[HSE06@PBE] AlAsGaSb (space group R3m), -2% biaxial strain in the (0001) plane (remark: doubtful: the step to a band edge, which was taken from another method's bands, may not hold here): theoretical band gap = 0.84 eV
[HSE] AlGaN2 (space group P3m1), P3m1 order with 50% unlike pairs: theoretical band gap = 4.01 eV
[GGA-PBE] In8TeSeS6 (space group Cm), -1% biaxial strain in the (010) plane: theoretical band gap = 1.22 eV
[PBE0@PBE] vacancy-ordered double perovskite rubidium hexabromostannate (space group Fm-3m), +3% biaxial strain in the (110) plane: theoretical band gap = 3.01 eV